Simulation summary

compound  symmetry  method  incompressibility [GPa]
Pd3AgCu2  P-3m1  PBEsol  176